According to HSE06 ΔSCF on r²SCAN+rVV10 geometries, a surface O atom (bonded to 3 Zr, and to Hf of the adsorbate; 0.5 Å below the adsorbate-free surface's top heavy atom) beside the adsorbed product of the step Hf(NEtMe)4 → Hf(NEtMe)3* + NEtMe* on pristine monoclinic ZrO2(-111) (adsorbed at a surface density of 0.75 × 10¹⁴ per cm²) (remark: its lab check passed, but had no case like this; the product may have lower forms) has a core-level O 1s binding energy (from the vacuum level of the adsorbate-free surface, calibrated to one measured line) of 535.04 eV and a core-level O 1s binding-energy shift (relative to the substrate's own line) of -0.14 eV.

At the HSE06 + Boltzmann transport with a constant relaxation time level, Mg5 Tl2 (Ibam) (r2SCAN-optimized geometry with lattice parameters c < a < b) (remark: the same calculation in r2SCAN missed its lab check on Hall coefficients for a constant mean free path) shows an ordinary weak-field Hall coefficient at 295 K (negative if electron-like) (field along a) of -1.80 ×10⁻¹⁰ m³/C, an ordinary weak-field Hall coefficient at 295 K (negative if electron-like) (field along b) of -1.77 ×10⁻¹⁰ m³/C, an ordinary weak-field Hall coefficient at 295 K (negative if electron-like) (field along c) of 0.401 ×10⁻¹⁰ m³/C and an ordinary weak-field Hall coefficient at 295 K (negative if electron-like) (averaged over directions) of -1.06 ×10⁻¹⁰ m³/C.